* a-SiO2 with 1.4 free OH/nm², top Si atom (originally bonded to 4 O) carrying 3 tfac (the surface has 3 H on its O atoms; tfac = trifluoroacetylacetonate), 1.45 nm² cell: r²SCAN+rVV10 (remark: a state may be metastable; another Si also takes a fifth neighbour, which the equation doesn't show; crowded by its periodic images; one patch of a glass that a learned potential made; the site is in a strained three-membered ring; the surface is metastable, as it has a lower form) outward shift of the Si atom 2.06 Å